1. WPd (Pmma, #51): GGA-PBEsol bulk modulus 282 GPa
2. KNa3Pb4Te2Se4 (R-3m, #166): r2SCAN+rVV10 bulk modulus 36 GPa
3. Ca8Au3Si12 (Amm2, #38): r2SCAN meta-GGA bulk modulus 70 GPa
4. TlCa5Co2(SeO3)8 (C2, #5): r2SCAN+U bulk modulus 50 GPa
5. CsPt2Sn3 (P-3m1, #164): r2SCAN meta-GGA bulk modulus 45 GPa
6. Li2InGaTe2Se2 (C2, #5): r2SCAN+rVV10 bulk modulus 34 GPa
7. FePd2 (P6_3/mmc, #194): r2SCAN meta-GGA bulk modulus 178 GPa
8. CsLaIr4Ge2Si2 (P4mm, #99): r2SCAN meta-GGA bulk modulus 71 GPa
9. KSc21Te32 (P2/m, #10): r2SCAN+rVV10 bulk modulus 39 GPa
10. Mg32TeSe25S6 (P3m1, #156): r2SCAN meta-GGA bulk modulus 51 GPa
11. CsSc3Ru2Sn (I4/mmm, #139): GGA-PBEsol bulk modulus 32 GPa
12. As4SeS2 (Pnma): r2SCAN+rVV10 bulk modulus 12 GPa